Calculated properties

Q: What does r²SCAN+rVV10 give for RbNa2LaBr6 (R3)?
A: The Na–Br nearest-neighbor distance is 2.88 Å, the La–Br nearest-neighbor distance is 2.95 Å and the Rb–Br nearest-neighbor distance is 3.31 Å.

Task: estimate the r²SCAN+rVV10 result for monoclinic Cs4BeH6 (Cm).
Answer: Be–H nearest-neighbor distance 1.46 Å and Cs–H nearest-neighbor distance 2.89 Å

Task: estimate the r²SCAN+rVV10 result for triclinic C8H15ClFNO4 (P-1).
Answer: H–N nearest-neighbor distance 1.03 Å, C–H nearest-neighbor distance 1.08 Å, C–O nearest-neighbor distance 1.21 Å, C–F nearest-neighbor distance 1.39 Å and H–Cl nearest-neighbor distance 2.18 Å

Q: What does DFT-r2SCAN give for tetragonal Sc2RhAu (P4/mmm)?
A: The Sc–Rh nearest-neighbor distance is 2.80 Å and the Sc–Au nearest-neighbor distance is 2.92 Å.